First-principles data

Ge6SSeTe4 (#6), neutral Se self-interstitial, 24-atom cell by BEEF-vdW -> calculated HOMO-LUMO gap 0.000 eV
Sn2Ge4SeTe5 (#6), neutral Sn self-interstitial, 48-atom cell by SCAN -> calculated HOMO-LUMO gap 0.000 eV
ordered Ga0.75Al0.25As (#115), Si-on-Ga substitution (site 1 of 2), 8.33% Si by HSE06 (remark: doubtful: the k-mesh, or the interpolation on it, may be too coarse) -> calculated HOMO-LUMO gap 0.000 eV
calcium tin sulfide CaSn3S4 (#65), P-on-S substitution (next to 2 Ca and 4 Sn), 1 in 16 by HSE06 -> calculated HOMO-LUMO gap 0.000 eV
Sn2GeS2Se4 (P3m1), neutral F interstitial, 36-atom cell by r²SCAN+rVV10 -> calculated HOMO-LUMO gap 0.000 eV
titania-II, Co-on-Ti substitution, 6.25% Co by HSE06 -> calculated HOMO-LUMO gap 1.931 eV, total spin magnetic moment of the cell 1 μB, largest local spin magnetic moment μ_spin 0.986 μB
rubidium aluminum sulfide RbAlS2 (#5), Zn-on-Al substitution (site 1 of 2), 25% Zn by revPBE0 -> calculated HOMO-LUMO gap 0.000 eV, total spin magnetic moment of the cell 1 μB, largest local spin magnetic moment μ_spin 0.136 μB
ordered HfS1.25Se0.75 (#156), Nb-on-Hf substitution (site 2 of 4), 1 in 12 by HSE06+D3(BJ) -> calculated HOMO-LUMO gap 0.000 eV